First-principles data

compound; symmetry; case; functional; result; experiment
tetragonal Al₄NPAs₂; I4̄, no. 82; -; MACE-MPA-0+D3(BJ) (machine-learned potential); "VRH shear modulus G 39.54 GPa; polycrystalline Young's modulus (Hill) 105.8 GPa; elastic stiffness coefficient c11 144.9 GPa; elastic stiffness coefficient c12 92.63 GPa; elastic stiffness coefficient c13 93.41 GPa; elastic stiffness coefficient c33 131.4 GPa"; -
MgZnSe2; R3m; -; DFT (PBE); "VRH shear modulus G 19.30 GPa; polycrystalline Young's modulus (Hill) 51.00 GPa; elastic stiffness coefficient c11 77.73 GPa; elastic stiffness coefficient c12 33.91 GPa; elastic stiffness coefficient c13 29.69 GPa"; -
orthorhombic GeSi₃; Fmm2, no. 42; -; PET-OMat-S (machine-learned potential); "VRH shear modulus G 36.73 GPa; polycrystalline Young's modulus (Hill) 94.50 GPa"; -
orthorhombic HfWO₅; Pmc2₁, no. 26; -; SevenNet-0 (machine-learned potential); "VRH shear modulus G 24.67 GPa; polycrystalline Young's modulus (Hill) 54.94 GPa; Hill-averaged Poisson ratio 0.114; polycrystalline longitudinal elastic wave velocity v_l 3.281 km s⁻¹; aggregate shear-wave velocity V_S 2.166 km s⁻¹; θ_D from the mean sound velocity 260.2 K"; -
PtNiGeSi; Pm; -; PET-OMat-S (machine-learned potential); "VRH shear modulus G 57.23 GPa; polycrystalline Young's modulus (Hill) 152.0 GPa"; -
monoclinic Sn₃Ge₃N₈; C2, no. 5; -; PET-OMAD-S (machine-learned potential); "VRH shear modulus G 50.04 GPa; polycrystalline Young's modulus (Hill) 124.2 GPa; Hill-averaged Poisson ratio 0.241; Vickers hardness (empirical model) 7.556 GPa; polycrystalline longitudinal elastic wave velocity v_l 4.835 km s⁻¹; aggregate shear-wave velocity V_S 2.825 km s⁻¹"; -
rhombohedral Ag₂TaNbO₆; R3̄, no. 148; -; MACE-MPA-0 (machine-learned potential); "VRH shear modulus G 69.81 GPa; polycrystalline Young's modulus (Hill) 183.4 GPa; elastic stiffness coefficient c11 267.1 GPa; elastic stiffness coefficient c12 100.1 GPa; elastic stiffness coefficient c13 123.4 GPa; elastic stiffness coefficient c33 250.1 GPa"; -
rhombohedral CdSnO₃; R32, no. 155; -; SevenNet-l3i5 (machine-learned potential); "VRH shear modulus G 42.59 GPa; polycrystalline Young's modulus (Hill) 115.9 GPa; elastic stiffness coefficient c11 213.8 GPa; elastic stiffness coefficient c12 134.6 GPa; elastic stiffness coefficient c13 91.83 GPa; elastic stiffness coefficient c33 192.8 GPa"; -
orthorhombic La₂ScTi; Pmm2, no. 25; -; PET-OMat-S (machine-learned potential); "VRH shear modulus G 17.87 GPa; polycrystalline Young's modulus (Hill) 45.71 GPa; Hill-averaged Poisson ratio 0.279; polycrystalline longitudinal elastic wave velocity v_l 3.254 km s⁻¹; aggregate shear-wave velocity V_S 1.801 km s⁻¹; θ_D from the mean sound velocity 196.9 K"; -
tetragonal Li₅TiNAs₂; P4/mmm, no. 123; -; MACE-MPA-0 (machine-learned potential); "VRH shear modulus G 36.70 GPa; polycrystalline Young's modulus (Hill) 87.77 GPa; elastic stiffness coefficient c11 69.25 GPa; elastic stiffness coefficient c12 21.94 GPa; elastic stiffness coefficient c13 31.13 GPa; elastic stiffness coefficient c33 160.9 GPa"; -
tetragonal TaVCN; P4/mmm, no. 123; -; PET-OMat-S (machine-learned potential); "VRH shear modulus G 169.6 GPa; polycrystalline Young's modulus (Hill) 424.1 GPa; elastic stiffness coefficient c11 471.2 GPa; elastic stiffness coefficient c12 225.4 GPa; elastic stiffness coefficient c13 121.2 GPa; elastic stiffness coefficient c33 673.1 GPa"; -
trigonal Cs₂PdC₂; P3̄m1, no. 164; -; DFT-LDA; "VRH shear modulus G 14.23 GPa; polycrystalline Young's modulus (Hill) 37.99 GPa; elastic stiffness coefficient c11 38.71 GPa; elastic stiffness coefficient c12 22.66 GPa; elastic stiffness coefficient c13 12.45 GPa"; -
orthorhombic ZnSnCTe; I2₁2₁2₁, no. 24; -; PET-OMat-S (machine-learned potential); "VRH shear modulus G 34.43 GPa; polycrystalline Young's modulus (Hill) 87.51 GPa"; -
cubic TiGe; F4̄3m, no. 216; on the lattice of SnGe; DFT (PBEsol); "VRH shear modulus G 4.70 GPa; polycrystalline Young's modulus (Hill) 13.41 GPa; elastic stiffness coefficient c11 34.54 GPa; elastic stiffness coefficient c12 28.01 GPa; elastic stiffness coefficient c44 6.00 GPa"; -
wolframite-type ScNbO₄; P2/c, no. 13; -; DFT (PBEsol); "VRH shear modulus G 65.30 GPa; polycrystalline Young's modulus (Hill) 174.2 GPa; Hill-averaged Poisson ratio 0.334; polycrystalline longitudinal elastic wave velocity v_l 7.346 km s⁻¹; aggregate shear-wave velocity V_S 3.668 km s⁻¹"; -
WZ AlAs; -; -; GFN1-xTB (tight binding); "VRH shear modulus G 27.42 GPa; polycrystalline Young's modulus (Hill) 72.41 GPa; elastic stiffness coefficient c11 106.1 GPa; elastic stiffness coefficient c12 54.28 GPa; elastic stiffness coefficient c13 37.60 GPa; elastic stiffness coefficient c33 134.2 GPa"; AlAs (F-43m): shear modulus = 42.4 GPa, Young's modulus = 116 GPa
trigonal Cu₂SSe; P3m1, no. 156; -; PET-MAD-S 1.6 (machine-learned potential); "VRH shear modulus G 18.80 GPa; polycrystalline Young's modulus (Hill) 52.54 GPa; elastic stiffness coefficient c11 104.8 GPa; elastic stiffness coefficient c12 71.15 GPa; elastic stiffness coefficient c13 72.69 GPa; elastic stiffness coefficient c33 130.8 GPa"; -
rhombohedral PtCu₄; R3̄m, no. 166; -; EAM (force field); "VRH shear modulus G 40.80 GPa; polycrystalline Young's modulus (Hill) 111.4 GPa; elastic stiffness coefficient c11 210.8 GPa; elastic stiffness coefficient c12 112.9 GPa; elastic stiffness coefficient c13 89.58 GPa; elastic stiffness coefficient c33 233.0 GPa"; -
tetragonal Ga₃P₂Sb; I4̄m2, no. 119; -; DFT (PBEsol); "VRH shear modulus G 42.60 GPa; polycrystalline Young's modulus (Hill) 106.5 GPa; elastic stiffness coefficient c11 137.7 GPa; elastic stiffness coefficient c12 24.93 GPa; elastic stiffness coefficient c13 50.46 GPa"; -
monoclinic YCuSe₂; P2₁/c, no. 14; -; PET-OMat-S+D3(BJ) (machine-learned potential); "VRH shear modulus G 34.93 GPa; polycrystalline Young's modulus (Hill) 90.19 GPa"; -
trigonal Ru₂Ni; P3̄m1, no. 164; -; MACE-MPA-0 (machine-learned potential); "VRH shear modulus G 132.8 GPa; polycrystalline Young's modulus (Hill) 337.8 GPa; elastic stiffness coefficient c11 508.0 GPa; elastic stiffness coefficient c12 172.2 GPa; elastic stiffness coefficient c13 120.1 GPa; elastic stiffness coefficient c33 402.1 GPa"; -
NiCoB; Fmmm; -; PET-OMat-S (machine-learned potential); "VRH shear modulus G 110.6 GPa; polycrystalline Young's modulus (Hill) 290.7 GPa; Hill-averaged Poisson ratio 0.314; polycrystalline longitudinal elastic wave velocity v_l 7.042 km s⁻¹; aggregate shear-wave velocity V_S 3.668 km s⁻¹; θ_D from the mean sound velocity 595.4 K"; -
Pb2HfRuO6; C2/m; -; SevenNet-0 (machine-learned potential); "VRH shear modulus G 59.29 GPa; polycrystalline Young's modulus (Hill) 159.0 GPa; Hill-averaged Poisson ratio 0.341; polycrystalline longitudinal elastic wave velocity v_l 5.003 km s⁻¹; aggregate shear-wave velocity V_S 2.457 km s⁻¹; θ_D from the mean sound velocity 346.2 K"; -
hexagonal CaReH₉; P6₃/mmc, no. 194; -; PET-OMat-S+D3(BJ) (machine-learned potential); "VRH shear modulus G 16.17 GPa; polycrystalline Young's modulus (Hill) 43.00 GPa; elastic stiffness coefficient c11 79.50 GPa; elastic stiffness coefficient c12 18.52 GPa; elastic stiffness coefficient c13 22.93 GPa; elastic stiffness coefficient c33 92.76 GPa"; -
Al2AsSb; R3m; -; MACE-MPA-0 (machine-learned potential); "VRH shear modulus G 27.75 GPa; polycrystalline Young's modulus (Hill) 72.22 GPa; elastic stiffness coefficient c11 102.0 GPa; elastic stiffness coefficient c12 39.61 GPa; elastic stiffness coefficient c13 37.24 GPa; elastic stiffness coefficient c33 112.9 GPa"; -
orthorhombic AgCuSn₂; Pmma, no. 51; -; SevenNet-l3i5 (machine-learned potential); "VRH shear modulus G 10.95 GPa; polycrystalline Young's modulus (Hill) 31.05 GPa"; -
tetragonal La₂AlRuO₆; P4/mmm, no. 123; -; PET-OMat-S (machine-learned potential); "VRH shear modulus G 59.51 GPa; polycrystalline Young's modulus (Hill) 161.3 GPa; elastic stiffness coefficient c11 314.5 GPa; elastic stiffness coefficient c12 157.8 GPa; elastic stiffness coefficient c13 91.23 GPa; elastic stiffness coefficient c33 361.1 GPa"; -
trigonal Co₃Ni₂Ag; P3̄m1, no. 164; -; SevenNet-l3i5 (machine-learned potential); "VRH shear modulus G 66.37 GPa; polycrystalline Young's modulus (Hill) 177.5 GPa; elastic stiffness coefficient c11 344.0 GPa; elastic stiffness coefficient c12 159.8 GPa; elastic stiffness coefficient c13 84.64 GPa; elastic stiffness coefficient c33 303.2 GPa"; -
hexagonal TaNb₂P₃; P6̄m2, no. 187; -; r2SCAN meta-GGA; "VRH shear modulus G 124.1 GPa; polycrystalline Young's modulus (Hill) 307.9 GPa; elastic stiffness coefficient c11 287.8 GPa; elastic stiffness coefficient c12 115.5 GPa; elastic stiffness coefficient c13 148.6 GPa; elastic stiffness coefficient c33 423.7 GPa"; -
Co2AuIn2; P3m1; -; PET-OMat-S (machine-learned potential); "VRH shear modulus G 38.33 GPa; polycrystalline Young's modulus (Hill) 101.9 GPa; elastic stiffness coefficient c11 145.0 GPa; elastic stiffness coefficient c12 83.55 GPa; elastic stiffness coefficient c13 55.91 GPa; elastic stiffness coefficient c33 215.7 GPa"; -
rhombohedral Fe₃CdSn; R3m, no. 160; -; PET-OMat-S (machine-learned potential); "VRH shear modulus G 32.81 GPa; polycrystalline Young's modulus (Hill) 87.63 GPa; elastic stiffness coefficient c11 146.7 GPa; elastic stiffness coefficient c12 85.50 GPa; elastic stiffness coefficient c13 44.40 GPa; elastic stiffness coefficient c33 158.3 GPa"; -
Sc3InGaN5; Cm; -; PET-OMat-S (machine-learned potential); "VRH shear modulus G 108.7 GPa; polycrystalline Young's modulus (Hill) 272.2 GPa; Hill-averaged Poisson ratio 0.252; polycrystalline longitudinal elastic wave velocity v_l 7.646 km s⁻¹; aggregate shear-wave velocity V_S 4.401 km s⁻¹; θ_D from the mean sound velocity 644.1 K"; -